Calculated properties

## BiSbTe4 (P-6m2)
rev-vdW-DF2 results
lowest zone-center optical phonon frequency (negative if imaginary): -28.26 1/cm

## Se2Zr (P-3m1)
r2SCAN+rVV10 results
lowest zone-center optical phonon frequency (negative if imaginary): 115.9 1/cm

## FeLaSi (P4/nmm)
PBEsol results
lowest zone-center optical phonon frequency (negative if imaginary): 97.84 1/cm

## BiGeHgSb (R3m)
PET-OMAD-S (machine-learned potential) results
lowest zone-center optical phonon frequency (negative if imaginary): 19.78 1/cm

## Bi2La2PdPt (R3m)
PBE results
lowest zone-center optical phonon frequency (negative if imaginary): 56.50 1/cm

## Ge3Si (P3m1)
PET-MAD-S 1.6 (machine-learned potential) results
lowest zone-center optical phonon frequency (negative if imaginary): 72.69 1/cm

## HfS8Sn2Ti (C2/m)
MACE-MPA-0+D3(BJ) (machine-learned potential) results
lowest zone-center optical phonon frequency (negative if imaginary): 42.61 1/cm

## Hg4Te3S (Cmmm)
PET-MAD-S 1.6 (machine-learned potential) results
lowest zone-center optical phonon frequency (negative if imaginary): -39.49 1/cm

## Co3TaTi2 (P4/mmm)
SevenNet-l3i5 (machine-learned potential) results
lowest zone-center optical phonon frequency (negative if imaginary): -28.75 1/cm

## 1T-HfSe2
PBE+D3(BJ) results
lowest zone-center optical phonon frequency (negative if imaginary): 97.17 1/cm

## Cu2GaO4Sc (P-3m1)
PBE+U results
lowest zone-center optical phonon frequency (negative if imaginary): 47.05 1/cm

## KLaNb2O6 (P4/mmm)
MACE-MPA-0 (machine-learned potential) results
lowest zone-center optical phonon frequency (negative if imaginary): -51.54 1/cm

## Na2S (P6_3/mmc)
PBEsol results
remark: doubtful
lowest zone-center optical phonon frequency (negative if imaginary): -57.94 1/cm

## CdHgS3Zn (P3m1), +2% biaxial strain in the (0001) plane
PBE results
lowest zone-center optical phonon frequency (negative if imaginary): 31.56 1/cm

## D022 Al3Nb
PW91 results
remark: doubtful: differences from other cells or methods may come from unequal k-meshes, smearings or other settings
lowest zone-center optical phonon frequency (negative if imaginary): 161.6 1/cm

## CCaFKO3 (P-6m2)
PBEsol results
lowest zone-center optical phonon frequency (negative if imaginary): 109.7 1/cm
one-third of the trace of the high-frequency dielectric tensor: 2.461
static refractive index n(0) averaged over directions: 1.569
ne − no: -0.131

## CN2VW2 (Cm)
PET-MAD-S 1.6 (machine-learned potential) results
lowest zone-center optical phonon frequency (negative if imaginary): 164.0 1/cm

## AlBN2 (R3m)
PBEsol results
lowest zone-center optical phonon frequency (negative if imaginary): 300.7 1/cm
one-third of the trace of the high-frequency dielectric tensor: 4.884

## Au2BiCoIn (P3m1)
SevenNet-l3i5 (machine-learned potential) results
lowest zone-center optical phonon frequency (negative if imaginary): 33.38 1/cm

## rock-salt BrNa (Fm-3m), +4.5% biaxial strain in the (001) plane
r2SCAN+D4 results
remark: doubtful
lowest zone-center optical phonon frequency (negative if imaginary): 144.4 1/cm

## HfPtS2Se2 (Pm), -3% uniaxial strain along [010], other dimensions held
PBE+D3(BJ) results
lowest zone-center optical phonon frequency (negative if imaginary): 79.72 1/cm

## C16 RhZr2, -2.25% biaxial strain in the (001) plane, other dimensions held
PET-OMat-S (machine-learned potential) results
lowest zone-center optical phonon frequency (negative if imaginary): 68.06 1/cm

## CCrNTi (R3m)
PET-OMat-S (machine-learned potential) results
remark: not the ground state
lowest zone-center optical phonon frequency (negative if imaginary): 137.5 1/cm

## CrIO, two-dimensional crystal
r2SCAN results
remark: not the ground state
lowest zone-center optical phonon frequency (negative if imaginary): 41.26 1/cm